Computed values

r2SCAN+U run on Ni1 O8 Tc2 in P-3m1 finished: E_f = -1.55 eV/atom
DFT-PBE run on Ce1 Ru2 Si2 in I4/mmm finished: E_f = -0.86 eV/atom
r2SCAN+D4 run on H3 P1 in Pnma finished: E_f = -0.02 eV/atom
r2SCAN+U run on Cr3 O8 W1 in Cmmm finished: E_f = -2.25 eV/atom